Simulation summary

## cubic Sc2O3, Mg-on-Sc substitution (Mg_Sc), charge q = -1, host site Sc (CN 6, d(Sc–O) = 2.12 Å)
r2SCAN results
remark: such values missed their lab check, which had only other elements
ΔEB(Sc 2p) relative to the perfect crystal (initial state, mean of 6 atoms 3.2 Å from the defect centre): -0.32 eV
ΔEB(Sc 2p) relative to the perfect crystal (initial state, mean of 3 atoms 3.7 Å from the defect centre): -0.26 eV